Relaxed structures from a DFT study of HCO adsorbed on Ru(0001) precovered with 5.9 CO per nm²

They can include metastable forms and reference structures, such as a clean host or a free molecule. Learned potentials proposed many of the starting structures, and made any amorphous part.

A slab (C7HO7Ru64), relaxed in rev-vdW-DF2 with the first 32 atoms held:
79
Lattice="10.8425 0 0 -5.4212 9.3898 0 0 0 22.5" pbc="T T F"
Ru 0 1.565 6
Ru 2.711 1.565 6
Ru 5.421 1.565 6
Ru 8.132 1.565 6
Ru -1.355 3.912 6
Ru 1.355 3.912 6
Ru 4.066 3.912 6
Ru 6.777 3.912 6
Ru -2.711 6.26 6
Ru 0 6.26 6
Ru 2.711 6.26 6
Ru 5.421 6.26 6
Ru -4.066 8.607 6
Ru -1.355 8.607 6
Ru 1.355 8.607 6
Ru 4.066 8.607 6
Ru 1.355 0.783 8.138
Ru 4.066 0.783 8.138
Ru 6.777 0.783 8.138
Ru 9.487 0.783 8.138
Ru 0 3.13 8.138
Ru 2.711 3.13 8.138
Ru 5.421 3.13 8.138
Ru 8.132 3.13 8.138
Ru -1.355 5.477 8.138
Ru 1.355 5.477 8.138
Ru 4.066 5.477 8.138
Ru 6.777 5.477 8.138
Ru -2.711 7.825 8.138
Ru 0 7.825 8.138
Ru 2.711 7.825 8.138
Ru 5.421 7.825 8.138
Ru 8.161 1.561 10.233
Ru 2.711 1.549 10.261
Ru 0.007 1.55 10.265
Ru 5.414 1.577 10.251
Ru -1.356 3.917 10.256
Ru 1.362 3.913 10.254
Ru 4.073 3.922 10.268
Ru 6.795 3.885 10.283
Ru -2.712 6.254 10.263
Ru -0.006 6.259 10.264
Ru 2.733 6.255 10.257
Ru 5.437 6.264 10.272
Ru -4.06 8.616 10.257
Ru -1.335 8.614 10.26
Ru 1.359 8.585 10.251
Ru 4.058 8.608 10.264
Ru 1.357 0.783 12.325
Ru 4.075 0.778 12.313
Ru 9.482 0.792 12.316
Ru 5.419 3.115 12.308
Ru -1.336 5.495 12.313
Ru 4.062 5.476 12.315
Ru 6.771 5.467 12.328
Ru 0.003 7.83 12.31
Ru 2.708 7.832 12.307
Ru 6.775 0.768 12.43
Ru -0.007 3.11 12.426
Ru 2.74 3.114 12.436
Ru 1.364 5.513 12.442
Ru -2.676 7.851 12.428
Ru 5.389 7.856 12.428
Ru 8.113 3.167 12.462
C 7.622 3.909 14.244
C 6.846 0.712 14.316
C -0.221 2.877 14.29
C 3.023 2.978 14.305
C 1.318 5.769 14.318
C -2.487 7.871 14.313
C 5.13 7.866 14.307
O 6.979 4.988 14.391
H 7.909 3.379 15.182
O -0.344 2.746 15.436
O 3.187 2.906 15.448
O 6.898 0.701 15.474
O 1.292 5.911 15.467
O -2.381 7.877 15.465
O 4.986 7.859 15.455

A slab (C7HO7Ru64), relaxed in rev-vdW-DF2 with the first 32 atoms held:
79
Lattice="10.8425 0 0 -5.4212 9.3898 0 0 0 22.5" pbc="T T F"
Ru 0 1.565 6
Ru 2.711 1.565 6
Ru 5.421 1.565 6
Ru 8.132 1.565 6
Ru -1.355 3.912 6
Ru 1.355 3.912 6
Ru 4.066 3.912 6
Ru 6.777 3.912 6
Ru -2.711 6.26 6
Ru 0 6.26 6
Ru 2.711 6.26 6
Ru 5.421 6.26 6
Ru -4.066 8.607 6
Ru -1.355 8.607 6
Ru 1.355 8.607 6
Ru 4.066 8.607 6
Ru 1.355 0.783 8.138
Ru 4.066 0.783 8.138
Ru 6.777 0.783 8.138
Ru 9.487 0.783 8.138
Ru 0 3.13 8.138
Ru 2.711 3.13 8.138
Ru 5.421 3.13 8.138
Ru 8.132 3.13 8.138
Ru -1.355 5.477 8.138
Ru 1.355 5.477 8.138
Ru 4.066 5.477 8.138
Ru 6.777 5.477 8.138
Ru -2.711 7.825 8.138
Ru 0 7.825 8.138
Ru 2.711 7.825 8.138
Ru 5.421 7.825 8.138
Ru 2.719 6.252 10.241
Ru -0.004 1.574 10.271
Ru 2.714 1.561 10.254
Ru 5.44 1.579 10.274
Ru 8.133 1.556 10.261
Ru -1.332 3.92 10.255
Ru 1.371 3.891 10.257
Ru 4.065 3.894 10.259
Ru 6.764 3.918 10.261
Ru -2.704 6.242 10.26
Ru -0.002 6.274 10.265
Ru 5.436 6.272 10.262
Ru -4.059 8.61 10.252
Ru -1.343 8.605 10.252
Ru 1.363 8.588 10.283
Ru 4.08 8.595 10.26
Ru 9.502 0.788 12.307
Ru -0.003 3.136 12.314
Ru 2.714 3.143 12.319
Ru 5.427 3.164 12.324
Ru -1.358 5.478 12.312
Ru 6.78 5.471 12.314
Ru -0.015 7.81 12.321
Ru 5.422 7.829 12.324
Ru 1.321 0.81 12.434
Ru 4.089 0.812 12.408
Ru 6.792 0.78 12.35
Ru 8.143 3.152 12.438
Ru 1.329 5.467 12.428
Ru 4.096 5.483 12.428
Ru -2.711 7.785 12.434
Ru 2.706 7.866 12.425
C 2.393 8.606 14.245
C 0.984 0.963 14.293
C 4.21 1.041 14.29
C 8.168 3.214 14.33
C 1.088 5.462 14.304
C 4.243 5.674 14.303
C -2.736 7.532 14.31
O 7.157 0.283 14.409
H 2.757 8.106 15.172
O 0.795 1.042 15.433
O 4.274 1.173 15.436
O 8.185 3.245 15.485
O 0.952 5.475 15.454
O 4.318 5.814 15.451
O -2.754 7.394 15.46

A slab (C7HO7Ru64), relaxed in rev-vdW-DF2 with the first 32 atoms held:
79
Lattice="10.8425 0 0 -5.4212 9.3898 0 0 0 22.5" pbc="T T F"
Ru 0 1.565 6
Ru 2.711 1.565 6
Ru 5.421 1.565 6
Ru 8.132 1.565 6
Ru -1.355 3.912 6
Ru 1.355 3.912 6
Ru 4.066 3.912 6
Ru 6.777 3.912 6
Ru -2.711 6.26 6
Ru 0 6.26 6
Ru 2.711 6.26 6
Ru 5.421 6.26 6
Ru -4.066 8.607 6
Ru -1.355 8.607 6
Ru 1.355 8.607 6
Ru 4.066 8.607 6
Ru 1.355 0.783 8.138
Ru 4.066 0.783 8.138
Ru 6.777 0.783 8.138
Ru 9.487 0.783 8.138
Ru 0 3.13 8.138
Ru 2.711 3.13 8.138
Ru 5.421 3.13 8.138
Ru 8.132 3.13 8.138
Ru -1.355 5.477 8.138
Ru 1.355 5.477 8.138
Ru 4.066 5.477 8.138
Ru 6.777 5.477 8.138
Ru -2.711 7.825 8.138
Ru 0 7.825 8.138
Ru 2.711 7.825 8.138
Ru 5.421 7.825 8.138
Ru 0.005 1.57 10.246
Ru 4.072 3.913 10.247
Ru 6.796 3.908 10.248
Ru -4.076 8.594 10.248
Ru 5.431 1.547 10.263
Ru 2.721 1.578 10.259
Ru 8.131 1.578 10.259
Ru -1.357 3.898 10.286
Ru 1.366 3.9 10.268
Ru 0.006 6.247 10.262
Ru -2.7 6.265 10.254
Ru 2.712 6.271 10.261
Ru 5.417 6.264 10.254
Ru -1.363 8.608 10.264
Ru 1.377 8.616 10.276
Ru 4.084 8.587 10.251
Ru 4.065 0.783 12.305
Ru 2.696 3.138 12.318
Ru 1.361 5.457 12.302
Ru -2.689 7.83 12.327
Ru 5.416 7.831 12.319
Ru 1.39 0.792 12.426
Ru 6.775 0.792 12.368
Ru 9.497 0.771 12.402
Ru 0.038 3.135 12.386
Ru 5.428 3.088 12.422
Ru 8.123 3.126 12.382
Ru -1.346 5.501 12.396
Ru 4.023 5.502 12.427
Ru 6.776 5.51 12.394
Ru -0.016 7.82 12.39
Ru 2.719 7.827 12.375
H -1.333 7.074 13.484
C -1.273 3.969 13.801
C 1.289 8.527 13.812
C 9.509 0.711 14.307
C 1.76 0.799 14.289
C 5.425 2.804 14.298
C 3.639 5.59 14.286
C 6.789 5.728 14.286
O -1.347 3.88 14.986
O 1.366 8.617 14.995
O 1.984 0.806 15.423
O 5.419 2.645 15.443
O 3.43 5.628 15.422
O 6.8 5.857 15.432
O 9.52 0.676 15.458

A slab (C7HO7Ru64), relaxed in rev-vdW-DF2 with the first 32 atoms held:
79
Lattice="10.8425 0 0 -5.4212 9.3898 0 0 0 22.5" pbc="T T F"
Ru 0 1.565 6
Ru 2.711 1.565 6
Ru 5.421 1.565 6
Ru 8.132 1.565 6
Ru -1.355 3.912 6
Ru 1.355 3.912 6
Ru 4.066 3.912 6
Ru 6.777 3.912 6
Ru -2.711 6.26 6
Ru 0 6.26 6
Ru 2.711 6.26 6
Ru 5.421 6.26 6
Ru -4.066 8.607 6
Ru -1.355 8.607 6
Ru 1.355 8.607 6
Ru 4.066 8.607 6
Ru 1.355 0.783 8.138
Ru 4.066 0.783 8.138
Ru 6.777 0.783 8.138
Ru 9.487 0.783 8.138
Ru 0 3.13 8.138
Ru 2.711 3.13 8.138
Ru 5.421 3.13 8.138
Ru 8.132 3.13 8.138
Ru -1.355 5.477 8.138
Ru 1.355 5.477 8.138
Ru 4.066 5.477 8.138
Ru 6.777 5.477 8.138
Ru -2.711 7.825 8.138
Ru 0 7.825 8.138
Ru 2.711 7.825 8.138
Ru 5.421 7.825 8.138
Ru -1.36 3.909 10.247
Ru 1.378 3.91 10.238
Ru 5.431 6.262 10.248
Ru -4.05 8.607 10.24
Ru 4.059 8.608 10.245
Ru 0.007 1.545 10.26
Ru 2.709 1.569 10.283
Ru 5.422 1.564 10.266
Ru 8.164 1.568 10.255
Ru 4.08 3.9 10.263
Ru 6.776 3.893 10.253
Ru 0.009 6.244 10.272
Ru -2.701 6.275 10.275
Ru 2.716 6.272 10.273
Ru -1.349 8.609 10.252
Ru 1.368 8.595 10.272
Ru 1.361 0.815 12.307
Ru 9.478 0.785 12.317
Ru 2.717 3.125 12.313
Ru 5.407 3.117 12.323
Ru 8.149 3.122 12.304
Ru -1.353 5.437 12.305
Ru 4.053 0.812 12.352
Ru 6.815 0.826 12.431
Ru 0.005 3.125 12.443
Ru 4.07 5.448 12.418
Ru 1.359 5.474 12.355
Ru 6.807 5.452 12.428
Ru -2.674 7.787 12.369
Ru 2.711 7.811 12.38
Ru 5.431 7.851 12.408
Ru 0.004 7.787 12.468
C 1.289 7.135 13.896
C -1.311 8.145 14.025
O -1.679 9.386 14.231
C 6.872 0.984 14.32
C -0.019 3.158 14.335
C 3.979 5.204 14.3
C 7.141 5.337 14.289
C 5.424 8.14 14.282
H -1.337 7.508 14.931
O 1.455 7.011 15.064
O 3.933 5.065 15.446
O 7.344 5.289 15.429
O 5.43 8.293 15.429
O 6.891 1.071 15.472
O -0.04 3.182 15.491

A slab (C7HO7Ru64), relaxed in rev-vdW-DF2 with the first 32 atoms held:
79
Lattice="10.8425 0 0 -5.4212 9.3898 0 0 0 22.5" pbc="T T F"
Ru 0 1.565 6
Ru 2.711 1.565 6
Ru 5.421 1.565 6
Ru 8.132 1.565 6
Ru -1.355 3.912 6
Ru 1.355 3.912 6
Ru 4.066 3.912 6
Ru 6.777 3.912 6
Ru -2.711 6.26 6
Ru 0 6.26 6
Ru 2.711 6.26 6
Ru 5.421 6.26 6
Ru -4.066 8.607 6
Ru -1.355 8.607 6
Ru 1.355 8.607 6
Ru 4.066 8.607 6
Ru 1.355 0.783 8.138
Ru 4.066 0.783 8.138
Ru 6.777 0.783 8.138
Ru 9.487 0.783 8.138
Ru 0 3.13 8.138
Ru 2.711 3.13 8.138
Ru 5.421 3.13 8.138
Ru 8.132 3.13 8.138
Ru -1.355 5.477 8.138
Ru 1.355 5.477 8.138
Ru 4.066 5.477 8.138
Ru 6.777 5.477 8.138
Ru -2.711 7.825 8.138
Ru 0 7.825 8.138
Ru 2.711 7.825 8.138
Ru 5.421 7.825 8.138
Ru 8.163 1.562 10.231
Ru -1.353 3.918 10.249
Ru 1.38 3.911 10.242
Ru 2.724 6.271 10.247
Ru 0.004 1.551 10.264
Ru 2.712 1.561 10.283
Ru 5.427 1.575 10.263
Ru 4.066 3.907 10.273
Ru 6.793 3.891 10.272
Ru -2.708 6.257 10.263
Ru -0.001 6.26 10.266
Ru 5.442 6.266 10.269
Ru -4.055 8.617 10.254
Ru -1.329 8.612 10.254
Ru 1.364 8.589 10.259
Ru 4.061 8.6 10.268
Ru 1.384 0.803 12.322
Ru 4.07 0.812 12.32
Ru 9.481 0.794 12.315
Ru 2.727 3.099 12.327
Ru 5.4 3.1 12.315
Ru -1.336 5.49 12.306
Ru 6.801 5.475 12.333
Ru 0.016 7.832 12.312
Ru 2.715 7.842 12.317
Ru 6.788 0.772 12.429
Ru 0.019 3.108 12.43
Ru 1.352 5.509 12.433
Ru 4.078 5.467 12.41
Ru -2.662 7.854 12.429
Ru 5.415 7.876 12.429
Ru 8.122 3.171 12.454
C 7.749 3.947 14.246
C 6.863 0.751 14.316
C -0.076 2.792 14.29
C 4.112 5.219 14.292
C 1.053 5.781 14.284
C -2.381 7.859 14.303
C 5.287 8.161 14.3
O 7.13 5.037 14.395
H 8.072 3.435 15.183
O -0.155 2.614 15.434
O 4.138 5.071 15.437
O 0.878 5.934 15.419
O -2.217 7.851 15.448
O 5.218 8.327 15.443
O 6.915 0.755 15.474
